Compound & Symmetry & System & Method & Remark & Result \\
\hline
process HfCl$_4$(NH$_3$)(g) + e⁻ → HfCl$_3$(NH$_3$)(g) + Cl⁺(g) + 2e⁻ & - & - & CCSD(T)//ωB97X-D3(BJ) & not checked against measurements & thermochemical threshold energy at 0 K 18.08 eV \\
the reaction Ti(N(CH3)2)4* → Ti(CH3NCH2)(N(CH3)2)3* + H* on Si-terminated C54-TiSi2(111) precovered with 17.6 Ti per nm² & - & 1.82 nm² cell & rev-vdW-DF2 & this method missed its lab check on clean surfaces' barriers; the program warned about an electronic state; the barrier may be too high, as the path starts above the reactants' lowest state & activation barrier from the adsorbed reactant 0.43 eV \\
amorphous indium-zinc oxide (1:1 In:Zn) & - & O atom (bonded to 3 In and 1 Zn; to 2 In and 1 Zn without the defect; 2.63 Å from the defect) at interstitial H (charge -1; as H on metal; nearest metals Zn at 1.6 Å, Zn at 1.8 Å, In at 2.6 Å, In at 2.8 Å and Zn at 3.2 Å) & r2SCAN & not checked against measurements; a learned potential made the glass; usually not the lowest form at this charge; includes a lasting rearrangement of the glass; without the cell's charged background, about 0.2 eV higher per unit of positive charge; with the core hole its sign may differ & initial-state O 1s binding-energy shift (relative to its element's mean in the defect-free film) 0.06 eV; initial-state O 1s binding-energy shift (relative to the same atom without the defect) 0.10 eV \\
bare Mo(110) & - & reaction C4H7O* → C3H7* + CO* at a full inhibitor layer of butanoic acid (bound by nPrCOOH → C4H7O* + O* + ½ H2; 3.9 per nm²), 1.54 nm² cell & RPBE//r2SCAN+rVV10 & r2SCAN+rVV10 missed its lab check on layers' densities and losses & activation barrier 1.57 eV \\
wurtzite GaN with Li on 8.33% of the cation sites and Si on 16.7% of the cation sites & - & stress-free, one quasi-random Ga36Si8Li4N48 cell, single domain & r2SCAN & the same calculation in r2SCAN+rVV10 missed its lab check & piezoelectric constant d33 2.5 pm/V; piezoelectric constant d31 -1.2 pm/V; piezoelectric constant d15 -2.6 pm/V; piezoelectric constant d33,f of a clamped film (along c) 1.93 pm/V \\
beta-Ga$_2$O$_3$ & C2/m & vacancy–nitrogen defect pair ($\mathrm{V_{Ga}}$–$\mathrm{N_{O}}$), charge -1, spin 1/2, on the Ga site with 4 O at a mean 1.84 Å and the O site with 3 Ga at a mean 1.87 Å, about C1 symmetry, nucleus: O with 1 N at 1.34 Å and 1 Ga at 2.05 Å, 1.34 Å from the atom with the most spin & HSE06 & this charge is never the stable one & principal ¹⁷O hyperfine value (smallest in size) 15.3 MHz; principal ¹⁷O hyperfine value (middle in size) 18.5 MHz; principal ¹⁷O hyperfine value (largest in size) -116 MHz; core-polarization part of the isotropic ¹⁷O hyperfine coupling 35.8 MHz \\
the second transition state in the aqueous cleavage of the Ge-O bond of GeF3-OSiH3 (a cluster model of SiGe's oxide) by H2O2 (keeping its O-O bond) & - & 3 further explicit waters, etchant at 1 mol/L, associative path; at this point: Ge-O forms & B3LYP-D4/C-PCM & - & Ge-O distance (bond to the leaving group) 1.795 Å; magnitude of the imaginary frequency 43 cm-1; Ge-O distance (forming bond) 3.037 Å; angle between the forming bond and the bond to the leaving group 76 degrees \\
gas-phase ion-pair formation e⁻ + GaF3(NCMe) → GaF2(NCMe)⁺ + F⁻ + e⁻ & - & NCMe: acetonitrile & r2SCAN-D4//ωB97X-D3(BJ) & not checked against measurements & thermochemical threshold energy at 0 K 9.07 eV \\
amorphous HfSiO4 & - & one triplet O2 molecule, at one cell's bottleneck, in a ring of 4 Hf, 2 Si and 6 O atoms, centred 1.99 Å from the nearest atom of the undisturbed glass, closest contact O to O 2.45 Å, at the transition state & r2SCAN+rVV10 & a learned potential made the glass; the search can miss sites where the gas takes an electron or reacts & Bader charge of the molecule -0.09 e; share of the free molecule's spin that stays on it 0.97; bond length in the molecule 1.230 Å; largest displacement of an atom of the glass 0.51 Å; strain energy of the glass 0.39 eV \\
a-InGaZnO$_4$ cooled at a rate of 3 × 10¹² K/s & - & O atom (bonded to 2 In, 1 Ga and 1 Zn; 3.85 Å from the defect) at an O vacancy holding one H (charge -1; as H on metal; the missing O was bonded to 2 Ga and 1 Zn; nearest metals Zn at 1.4 Å, Ga at 1.4 Å, Ga at 2.0 Å, Zn at 3.4 Å and Zn at 3.7 Å) & r2SCAN & such values missed their lab check; a learned potential made the glass; it may ionize in a larger cell; metals trap two of the electrons, and in HSE06 such forms are almost never as stable as charge +1 & quadrupole coupling C_Q of ¹⁷O 1.75 MHz; field-gradient asymmetry η 0.79 \\
gaseous SiH(OH) & - & name: hydrido(hydroxo)silicon & ωB97M-V//ωB97X-D3(BJ) & - & Si 3p share of the extra electron's orbital in the relaxed anion 88 %; O 2p share of the extra electron's orbital in the relaxed anion 8 %; share of the extra electron's orbital in the relaxed anion that lies outside the free atoms' occupied shells 5 %; root-mean-square radius of the extra electron's orbital in the relaxed anion 2.3 Å \\
H-terminated Ge(111) (one H per surface Ge atom) & - & etch step (*Ge)3GeH + HF(g) → (*Ge)2GeHF + *GeH (HF breaking the Ge-Ge back bond), simulation box with 1.25 nm² in-plane area & transition-state theory on rev-vdW-DF2//r2SCAN+rVV10 & r2SCAN+rVV10 missed its lab check on barriers & log10 of the rate of crossing the barrier in s⁻¹ (from the gas at 1 Torr, per free site, 25 °C) -24.2; log10 of the rate of crossing the barrier in s⁻¹ (from the gas at 1 Torr, per free site, 250 °C) -12.5; log10 of the rate of crossing the barrier in s⁻¹ (from the gas at 1 Torr, per free site, 600 °C) -6.1; log10 of the rate constant of crossing the barrier in s⁻¹ (from the adsorbed state, 25 °C) -17.6 \\
amorphous SiO$_2$ with 4.1 OH/nm² & - & reaction O-H* + Hf(OiPr)4 → O-Hf(OiPr)3* + iPrOH (Hf(OiPr)4 = tetraisopropoxohafnium) at a full inhibitor layer of (dimethylamino)trimethylsilane (bound by SiMe3(NMe2) + H* → SiC3H9* + C2H7N; 2.8 per nm²), less one molecule per cell,, supercell area 1.45 nm², p$_{gas}$ = 10 Pa & transition-state theory on rev-vdW-DF2//r2SCAN+rVV10 & not checked against measurements; crowded by its periodic images; from a constrained structure, not a true saddle; one patch of a glass that a learned potential made; the slab has a lower form; with estimated vibrations & log10 of the net rate per site in s⁻¹, ignoring competing reactions (150 °C) 0.7; log10 of the net rate per site in s⁻¹, ignoring competing reactions (250 °C) -0.5; log10 of the net rate per site in s⁻¹, ignoring competing reactions (350 °C) -1.2 \\
aqueous cleavage of the Ge-F bond of [GeF5-F]²⁻ by acid hydrolysis with H3O⁺ & - & extra explicit H2O: 3, etchant: 1 mol/L, mechanism: dissociative & ωB97M-V/C-PCM//B3LYP-D4 & this method missed its lab check & Gibbs energy of the reactant complex relative to the separated reactants (25 °C) -3.3 kJ/mol; Gibbs energy of the first transition state relative to the separated reactants (Ge-F breaks and H transfer, 25 °C) 50.0 kJ/mol; Gibbs energy of the intermediate relative to the separated reactants (with the bond broken and nothing in its place, 25 °C) 45.5 kJ/mol; Gibbs energy of the second transition state relative to the separated reactants (Ge-O forms, 25 °C) 50.1 kJ/mol; Gibbs energy of the product complex relative to the separated reactants (25 °C) 1.1 kJ/mol \\
4H-SiC & - & lithium substitutional on carbon, 4H phase, Li displaced from the quasi-cubic C site into an interstitial-vacancy-like geometry, -1 charge state, 1×10²⁰ defects per cm³, without phonon-electron scattering, isotropic average & r2SCAN + T-matrix and Boltzmann transport & this method missed its lab check on dopants that give free carriers; the defect's scattering is probably a little low & lattice thermal conductivity at 300 K (with only the defect's force-constant change) 198 W/(m K) \\
loss of one Br atom from adsorbed SiBr$_2$I$_2$ to the surface, forming SiBrI$_2$* and Br*, on Si-terminated MoSi$_2$(112) in the tetragonal phase & - & - & harmonic transition-state theory on rev-vdW-DF2 & this method missed its lab check on barriers; the barrier may be far too high, as the path may not begin at the reactant's lowest pose; the saddle is mainly another motion than the bond's breaking & log10 of the backward rate constant in s⁻¹ (300 °C, per site at unit coverages) -3.2; log10 of the reaction probability per collision from the gas (300 °C) -0.6 \\